compound  case  theory  energy relative to the unstrained cell [meV/atom]  uniaxial stress, positive in tension [GPa]
hexagonal CdSe  uniaxially strained by +0.5% along [0001]  PBEsol+D3(BJ)  0.123  0.285